Calculated properties

formula	space group	system	theory	remark	net spin magnetic moment per cell [μ_B]	largest on-site spin moment [μ_B]
Hf2SnSe6	P-3m1	P substituting for Se (site 1 of 3), 1 in 24	r²SCAN0	doubtful	0.500	0.076
ordered MgGe0.5Si0.5N2	Pc, #7	silicon-site aluminum (Al_Si), 1 in 4	PBEsol	doubtful: the moment doesn't fit the electron count, so bands are partly filled on this k-mesh	0.804	0.086
MoCoSi	F-43m, #216	silicon-site aluminum (Al_Si), 25% Al	BLYP	-	1.359	0.256
WSSe	P-6m2, #187	neutral tungsten vacancy defect (v_W) (next to 6 S), 24-atom cell	rev-vdW-DF2	doubtful: the moment doesn't fit the electron count, so bands are partly filled on this k-mesh	0.724	0.110
NiPS3 (nickel hexathiohypodiphosphate)	C2/m, #12	neutral sulfur vacancy defect (v_S) (site 2 of 2), 30-atom cell	rVV10	-	0.000	1.165
Si4N4SeO	Cm	neutral Si vacancy (4-fold site), 30-atom cell	PBEsol	doubtful: the moment doesn't fit the electron count, so bands are partly filled on this k-mesh	2.754	0.445
BN (boron nitride)	-	nitrogen-site carbon (C_N) in a sheet, 25% C	LDA	doubtful: the moment doesn't fit the electron count, so bands are partly filled on this k-mesh	0.851	0.147
Al4PAs2Sb	P3m1	neutral As vacancy (site 1 of 2), 32-atom cell	TPSS	doubtful	0.278	0.015
GaAl3O6	R3	Zn substituting for Al (site 1 of 3), 1 in 12	r2SCAN	-	1	0.117
bixbyite diindium trioxide	-	indium-site molybdenum (Mo_In) (site 2 of 2), 1 in 16	PBEsol	doubtful: the moment doesn't fit the electron count, so bands are partly filled on this k-mesh	2.041	1.771
CrO3 (chromic anhydride)	Ama2, #40	neutral oxygen vacancy defect (v_O) (site 1 of 3), 32-atom cell	rVV10	-	2	0.686
HfTiO4	P21/m	P substituting for O (next to 1 Ti), 1 in 32	r2SCAN	-	1	0.159